First-principles data

interstitial-type O defect near the boundary of non-crystalline La2O3 on non-crystalline SiO2, 2.0 Å into the amorphous SiO2 from interface 1, bonded to 1 La + 1 O + 1 Si at charge 0, bonded to 2 Si at charge -2 / HSE (remark: one site in one model; a metastable level; includes a wider rearrangement of the stack; the defect moves or rebonds away from this site; its depth differs with its charge; this method missed its lab check; includes rebonding) / ε_vert(-1→-2) − E_VBM(a-La2O3): 3.97 eV / Franck-Condon relaxation energy in charge state -2 after the vertical transition from -1: 3.93 eV / mass-weighted distortion ΔQ (-1/-2): 23.5 amu^½ Å